| crystal | case | functional | remark | estimated kinetic energy of outward center-of-mass motion of escaped MgF3 for a recoil of 19.11 eV [eV] |
|---|---|---|---|---|
| fluorinated MgO(111), with 13.1 bridging F per nm² | recoil ejection of MgF3 from the surface, kick along the outward normal to the group MgF3 as a whole with ligands that it shared with its neighbours, which has 3 Mg-O and 6 F-Mg bonds to the surface and whose Mg lies 0.96 Å below the highest atom, 0.91 nm² cell at 0 K | r²SCAN molecular dynamics | not checked against measurements; it probably comes clear as an ion, and the cost of making it neutral is counted | 1.10 |